Ga3PAsSb (P3m1); DFT (PBE) (remark: doubtful); elastic constant C44: 32.93 GPa; Poisson's ratio (Hill average): 0.271; Vickers hardness (empirical estimate): 4.684 GPa; longitudinal speed of sound in a polycrystal: 4.494 km/s; transverse speed of sound in a polycrystal: 2.520 km/s; elastic Debye temperature: 286.5 K
Ga2Al2N3P (P3m1); MACE-MPA-0 (machine-learned potential); elastic constant C44: 64.82 GPa